Computed values

| crystal | case | method | CBM depth below vacuum [eV] |
|---|---|---|---|
| tetragonal silver tantalate | (100) slab, film 5.5 angstroms in thickness | r2SCAN+rVV10 | 3.52 |